Q: What does ωB97X-D3(BJ) give for the product complex of the gas-phase protolysis Ti(N(CH3)2)3Cp + HI → Ti(N(CH3)2)3I + CpH (singlet state)?
A: The distance between the Ti and C atoms whose bond is broken in the reaction is 4.40 Å, the Ti-C Mayer bond order (bond broken by the reaction) is 0.00, the distance between the H and I atoms whose bond is broken in the reaction is 3.42 Å, the H-I Mayer bond order (bond broken by the reaction) is 0.00, the Ti–I separation for the bond created by the reaction is 2.63 Å and the titanium-iodine bond order from Mayer analysis for the bond that the reaction forms is 0.96.